Q: What does SevenNet-0 (machine-learned potential) give for germanium nitride (space group I-43d)?
A: The energy per atom referenced to the P63/m structure is 52.25 meV per atom.